Computed values

r2SCAN on r2SCAN+rVV10 geometries gives a surface Ta atom (bonded to 3 N, and to Cl and Hf of the adsorbate; 0.1 Å above the adsorbate-free surface's top heavy atom) beside reacted HfCl4 (split into Cl2Hf (on Ta) and 2 × Cl (on Ta)) on bare θ-TaN(0001), ending in Ta (adsorbed at a surface density of 1.12 × 10¹⁴ per cm²) (remark: the surface is metastable, as it has a lower form; other products may be lower) a Bader atomic charge q(Ta) in the electronic ground state of 0.90 e and a Bader charge on core-ionised Ta, counting the hole's positive charge of 0.24 e.

r2SCAN on r2SCAN+rVV10 geometries gives a surface Ta atom (bonded to 10 Ta, and to Cl of the adsorbate; level with the adsorbate-free surface's top heavy atom; one of 3 alike) beside reacted SiMe3Cl (split into C3H9Si (on Ta) and Cl (on Ta)) on clean Ta(110) surface (adsorbed at a surface density of 0.81 × 10¹⁴ per cm²) (remark: other products may be lower) a Bader atomic charge q(Ta) in the electronic ground state of 0.10 e and a Bader charge on core-ionised Ta, counting the hole's positive charge of -0.59 e.

r²SCAN gives Ta replacing Ir in IrSi in Pnma, orthorhombic a Ta Bader charge of 1.43 e, an atomic magnetic moment of tantalum of 0 Bohr magnetons, an Ω_rel of 5.3 Å³, a minimum Ta-Si distance of 2.57 Å and a minimum Ta-Ir distance of 2.70 Å.

r²SCAN predicts that interstitial Ta in amorphous ZrB2 (geometry-optimized from the largest cavities, site average) (remark: a learned potential made the glass) has a net Bader charge on Ta in the relaxed resting position of 0.72 e, a Bader volume of Ta at rest of 15.9 Å³, an on-site magnetic moment of tantalum in its relaxed configuration of 0 Bohr magnetons and a shortest interatomic distance from Ta after relaxation of 2.22 Å.

r²SCAN predicts that Ta diffusion via vacancies in TiB2 in P6/mmm, hexagonal (substitutional on the Ti site, paired with V_Ti) has a tantalum Bader net charge in the minimum-energy state of 1.58 e, a m_Ta, lowest-energy state of 0 Bohr magnetons, a defect relaxation volume in the ground state of -0.2 Å³, a d_min(Ta-B) in the lowest-energy configuration of 2.37 Å and a d_min(Ta-Ti) in the lowest-energy configuration of 3.01 Å.